First-principles data

With PBE0-D3(BJ)//ωB97X-D3(BJ), we obtain for the gas-phase protolysis WOCl4 + CH3SH → WO(CH3S)Cl3 + HCl (remark: the same calculation in ωB97M-V missed its lab check on transition metals' reaction enthalpies) a 298 K reaction enthalpy of 5.1 kJ mol⁻¹.
Calculations on a surface Si atom (bonded to 3 Si, and to Cl of the adsorbate; 1.2 Å below the adsorbate-free surface's top heavy atom) beside reacted ZrCl4 (split into Cl3Zr (on Si) and Cl (on Si)) on unpassivated Si(111) surface in the 2×2 adatom–rest-atom structure (areal coverage of 0.65 per square nanometer) with r2SCAN on r2SCAN+rVV10 geometries (remark: the real surface's full reconstruction is left out; other products may be lower) yield a Bader charge on Si in the ground state of 0.56 e and a Si Bader charge (core-hole state, incl. hole charge) of -0.64 e.